Computed values

* monoclinic Ag₅Au₅Zn₂ (C2/m): r²SCAN n(Ag 4d) per atom summed over filled states 9.9, band center ε_4d − EF of occupied Ag states -4.81 eV, n(Au 5d) per atom summed over filled states 9.8, band center ε_5d − EF of occupied Au states -4.57 eV, n(Zn 3d) per atom summed over filled states 10, band center ε_3d − EF of occupied Zn states -7.78 eV
* rhombohedral Cs₂Mg₃AcF₁₂ (R3̄m): r²SCAN total spin magnetization with SOC 1.00 μB per formula unit
* trigonal CsLi₂AcBi₂ (P3̄m1): r2SCAN+rVV10 basal-plane hole effective mass 0.28 m0, hole effective mass along [001] 2.7 m0
* rhombohedral YScAu₄Ga₂ (R3̄m): r²SCAN n(Y 4d) per atom summed over filled states 2.2, band center ε_4d − EF of occupied Y states -3.02 eV, n(Sc 3d) per atom summed over filled states 1.9, band center ε_3d − EF of occupied Sc states -2.94 eV, n(Au 5d) per atom summed over filled states 9.6, band center ε_5d − EF of occupied Au states -5.08 eV
* monoclinic Ag₂Ga₄Al₃ (C2/m): r²SCAN hyperbolic window width 0.00 eV, absorptive part ε2 of the interband dielectric function averaged from 800 to 2500 nm 69
* orthorhombic MgPd₆Zn₅ (Cmmm): r²SCAN density of states at the Fermi level 0.21 per eV per atom
* monoclinic Ba₃Al₂Si₄ (C2/m): r²SCAN stiffness coefficient c44 36.3 GPa, stiffness coefficient c55 32.7 GPa, stiffness coefficient c66 46.7 GPa, stiffness coefficient c15 3.8 GPa, stiffness coefficient c25 -1.7 GPa, stiffness coefficient c35 1.1 GPa
* tetragonal Mg₃₀NiFeO₃₂ (P4/mmm): r2SCAN+U me* 32.00 m0
* hexagonal Sc₃Mg₃Pt₂ (P6̄2m): r²SCAN volume-specific absorption cross-section σ_abs/V of a small sphere in H₂O (400–700 nm) 25 μm²/μm³, volume-specific absorption cross-section σ_abs/V of a small sphere in H₂O (700–1350 nm) 4.9 μm²/μm³
* cubic Ra₂YIrO₆ (Fm3̄m): r²SCAN electric field gradient Vzz at Ra 0.00 ×10²¹ V/m², electric field gradient Vzz at Y 0.00 ×10²¹ V/m², electric field gradient Vzz at Ir 0.00 ×10²¹ V/m², electric field gradient Vzz at O 7.42 ×10²¹ V/m², ηQ(O) 0.00, absolute value of the nuclear quadrupole coupling constant of oxygen 4.60 MHz
* monoclinic C₁₃H₁₃NO₂ (P2₁): r2SCAN+rVV10 n(C 2p) per atom summed over filled states 2.8, centre of gravity of the occupied C 2p states with respect to the top of the valence band -5.51 eV, n(H 1s) per atom summed over filled states 0.6, centre of gravity of the occupied H 1s states with respect to the top of the valence band -6.48 eV, n(O 2p) per atom summed over filled states 4.3, centre of gravity of the occupied O 2p states with respect to the top of the valence band -5.32 eV
* orthorhombic CaHf(PO₄)₂ (Pnma): r2SCAN with spin–orbit coupling valence-band spin splitting Δv 0.00 meV, linear spin-splitting coefficient for holes 0.00 eV Å, CB spin splitting 0.00 meV, CB spin-splitting coefficient α 0.00 eV Å
* monoclinic Tl₂(SeH)I (P2₁/m): r2SCAN+rVV10 avg. Bader charge (Tl) 0.56 e, avg. Bader charge (H) -0.10 e, avg. Bader charge (Se) -0.43 e, avg. Bader charge (I) -0.59 e
* rhombohedral YGaSe₂ (R3̄m): r2SCAN with spin–orbit coupling valence-band spin splitting Δv 0.00 meV, linear spin-splitting coefficient for holes 0.00 eV Å, CB spin splitting 0.00 meV, CB spin-splitting coefficient α 0.00 eV Å
* orthorhombic Sr₃In₂Si₂ (Immm): r²SCAN reflectivity for light of wavelength 450 nm 45 %, reflectivity for light of wavelength 550 nm 43 %, reflectivity for light of wavelength 633 nm 40 %, reflectivity for light of wavelength 650 nm 40 %
* orthorhombic Ni₅Ga₃Si₂ (Cmcm): r²SCAN avg. Bader vol. (Ni) 11.6 Å^3, avg. Bader vol. (Ga) 12.9 Å^3, avg. Bader vol. (Si) 12.8 Å^3
* orthorhombic MnRh₂ (Pnma): r²SCAN formation energy per atom -0.3 eV atom⁻¹
* cubic HfZrRhPd (F4̄3m): r²SCAN n(Pd 4d) per atom summed over filled states 9.2, band center ε_4d − EF of occupied Pd states -4.09 eV
* hexagonal La₆PdAl₂ (P6̄2m): r²SCAN Drude plasma frequency 2.05 eV, RMS Fermi velocity 2.09 ×10⁵ m/s, ρ0 × λ 27.0 ×10⁻¹⁶ Ω m², smallest intraband plasma frequency 1.40 eV, largest intraband plasma frequency 2.94 eV, ρ0λ along the best axis 14.2 ×10⁻¹⁶ Ω m²
* monoclinic La₈Ag₂Au (C2/m): r²SCAN real part ε1 of the complex permittivity for 633 nm light -14, imaginary permittivity ε″ at 633 nm 22
* PbNpZrO6 (P-31c): r2SCAN shifted to the HSE06 gap threshold energy for direct absorption of 1 per micrometer 3.02 eV, calculated absorption onset energy minus bandgap 0.06 eV, threshold energy for direct absorption of 10 per micrometer 3.65 eV, linear absorption coefficient (direct transitions, 589 nm) 0.00 per μm, ideal PCE at 0.5 μm absorber thickness (direct transitions only) 3.8 %
* tetragonal YPt₂GeSi (P4/nmm): r²SCAN electric field gradient Vzz at Y 3.90 ×10²¹ V/m², ηQ(Y) 0.00, electric field gradient Vzz at Ge -6.13 ×10²¹ V/m², ηQ(Ge) 0.00, absolute value of the nuclear quadrupole coupling constant of germanium 29.0 MHz, highest nuclear quadrupole resonance frequency of germanium 4.84 MHz
* rhombohedral La₂CoGaO₆ (R3̄): r2SCAN+U shifted to the HSE06 gap n∞ 2.21, ion-clamped dielectric constant 4.89, 589 nm refractive index 2.28, birefringence in the long-wavelength limit 0.038, birefringence (λ = 589 nm) 0.041, V-number 25
* CaMn4P12 (Im-3): r²SCAN electric field gradient Vzz at Ca 0.00 ×10²¹ V/m², electric field gradient Vzz at Mn -2.64 ×10²¹ V/m², ηQ(Mn) 0.00, absolute value of the nuclear quadrupole coupling constant of manganese 21.1 MHz, highest nuclear quadrupole resonance frequency of manganese 6.33 MHz, electric field gradient Vzz at P -6.61 ×10²¹ V/m²
* triclinic C₇H₆FNS (P1̄): r2SCAN with spin–orbit coupling valence-band spin splitting Δv 0.00 meV, linear spin-splitting coefficient for holes 0.00 eV Å, CB spin splitting 0.00 meV, CB spin-splitting coefficient α 0.00 eV Å
* SrGdCuTe3 (Cmcm): r2SCAN+rVV10 total magnetic moment per atom 0.0 μB/atom
* monoclinic C₃H₆NNaO₄ (P2₁/c): r2SCAN+rVV10 absolute value of the nuclear quadrupole coupling constant of nitrogen 5.90 MHz, highest nuclear quadrupole resonance frequency of nitrogen 5.10 MHz
* monoclinic ZnMn₂(PO₄)₂ (C2/c): r2SCAN+U shifted to the HSE06 gap threshold energy for direct absorption of 1 per micrometer 5.41 eV, calculated absorption onset energy minus bandgap 1.17 eV, threshold energy for direct absorption of 10 per micrometer 6.85 eV, linear absorption coefficient (direct transitions, 589 nm) 0.00 per μm, ideal PCE at 0.5 μm absorber thickness (direct transitions only) 0.0 %
* KZn4SbO7 (P63mc): HSE calculated bandgap 2.9 eV
* zinc-blende aluminium arsenide (F4̄3m): r2SCAN with spin–orbit coupling Eg (r2SCAN+SOC) 1.72 eV; vs experiment: band gap = 2.16 eV (approximate)
* tetragonal La₂Pt₃InSi₄ (P4̄m2): r²SCAN volume-specific absorption cross-section σ_abs/V of a small sphere in H₂O (400–700 nm) 14 μm²/μm³, volume-specific absorption cross-section σ_abs/V of a small sphere in H₂O (700–1350 nm) 7.7 μm²/μm³
* rhombohedral Hf₃Pd₂Al₇ (R3̄m): r²SCAN elastic shear modulus 90.9 GPa, modulus of elasticity in tension 224 GPa, Poisson's ratio 0.23, mass density 7.84 g/cc, bulk modulus 139 GPa, elastic anisotropy index Aᵁ 0.03